conversion of adsorbed Ru(cymene)(chd) into adsorbed Ru(cyclo[C(CH(CH2)(CH3))CHCHC(CH3)CHCH])(chd) and adsorbed H on Ru(10-15) precovered with 5.9 CO per square nanometre, 1.69 nm² cell, chd: 1,3-cyclohexadiene, cymene: p-cymene
functional: harmonic transition-state theory on rev-vdW-DF2
remark: this method missed its lab check on clean surfaces' barriers; an adsorbate's ring lies on the surface, and has nearly left its metal; may be too fast, as any rise to the separated fragments isn't counted
log10 of the forward rate constant in s⁻¹ (200 °C): 5.7
log10 of the forward rate constant in s⁻¹ (300 °C): 6.9
log10 of the forward rate constant in s⁻¹ (400 °C): 7.8

surface reaction MoI4(ads) + SiI3(ads) → MoI3(ads) + SiI4(ads) on Si-terminated Mo5Si3(110)
functional: harmonic transition-state theory on optB88-vdW//rev-vdW-DF2
remark: the same calculation in rev-vdW-DF2 missed its lab check on barriers; close to its periodic image, so may depend on the cell's size; the saddle is only one stage's, and another may be higher; a much lower path may exist; DFT didn't follow the whole path
log10 of the forward rate constant in s⁻¹ (200 °C, per site at unit coverages): -8.4
log10 of the forward rate constant in s⁻¹ (300 °C, per site at unit coverages): -4.6
log10 of the forward rate constant in s⁻¹ (400 °C, per site at unit coverages): -2.0

dissociation of adsorbed Al(CH3)2Cl into adsorbed Al(CH3)Cl and CH3 on the Al/Sc-terminated Al3Sc(111) surface bearing 3.0 cyclopentadienyl (Cp) per nm², 2.03 nm² cell
functional: harmonic transition-state theory on optB88-vdW//rev-vdW-DF2
remark: the same calculation in rev-vdW-DF2 missed its lab check on clean surfaces' barriers; the surface itself rearranges; may include a further rebuilding of the surface; may be too fast, as any rise to the separated fragments isn't counted
log10 of the forward rate constant in s⁻¹ (200 °C): 1.9
log10 of the forward rate constant in s⁻¹ (300 °C): 3.7
log10 of the forward rate constant in s⁻¹ (400 °C): 4.9

Mo(C6H6)2* → Mo(C6H6)* + C6H6* on Mo(321) precovered with 10.8 H atoms/nm², 1.67 nm² cell
functional: harmonic transition-state theory on rev-vdW-DF2
remark: this method missed its lab check on clean surfaces' barriers; an adsorbate's ring lies on the surface, and has nearly left its metal; no saddle, and the path may rise further; may be too fast, as any rise to the separated fragments isn't counted
log10 of the forward rate constant in s⁻¹ (200 °C): 9.1
log10 of the forward rate constant in s⁻¹ (300 °C): 9.8
log10 of the forward rate constant in s⁻¹ (400 °C): 10.3

reaction NiCp(NO)* → Ni(Cp)* + NO* on Si-terminated NiSi2(111) precovered with 2.6 N(CH3)2 per nm², 1.15 nm² cell
functional: harmonic transition-state theory on optB88-vdW//rev-vdW-DF2
remark: the same calculation in rev-vdW-DF2 missed its lab check on clean surfaces' barriers; may be too fast, as any rise to the separated fragments isn't counted
log10 of the forward rate constant in s⁻¹ (200 °C): 8.2
log10 of the forward rate constant in s⁻¹ (300 °C): 9.0
log10 of the forward rate constant in s⁻¹ (400 °C): 9.5
log10 of the reaction probability per collision from the gas (300 °C, if the layer doesn't block it): 0.0

Al(CH3)2F_ads → Al(CH3)2_ads + F_ads on aluminum-terminated NiAl(100)
functional: harmonic transition-state theory on RPBE//rev-vdW-DF2
log10 of the forward rate constant in s⁻¹ (200 °C): 10.0
log10 of the forward rate constant in s⁻¹ (300 °C): 10.6
log10 of the forward rate constant in s⁻¹ (400 °C): 11.1
log10 of the backward rate constant in s⁻¹ (300 °C, per site at unit coverages): 8.7
log10 of the reaction probability per collision from the gas (300 °C): 0.0

HCHO* → HCO* + H* on the Al-terminated D0₂₃ ZrAl3(110) surface
functional: harmonic transition-state theory on rev-vdW-DF2
remark: this method missed its lab check on barriers
log10 of the forward rate constant in s⁻¹ (200 °C): 2.9
log10 of the forward rate constant in s⁻¹ (300 °C): 4.7
log10 of the forward rate constant in s⁻¹ (400 °C): 5.9
log10 of the backward rate constant in s⁻¹ (300 °C, per site at unit coverages): 7.4
log10 of the reaction probability per collision from the gas (300 °C): 0.0

*PF2O → *PFO + *F over Co(0001)
functional: harmonic transition-state theory on RPBE//rev-vdW-DF2
log10 of the forward rate constant in s⁻¹ (200 °C): 2.5
log10 of the forward rate constant in s⁻¹ (300 °C): 4.5
log10 of the forward rate constant in s⁻¹ (400 °C): 5.8
log10 of the backward rate constant in s⁻¹ (300 °C, per site at unit coverages): 7.4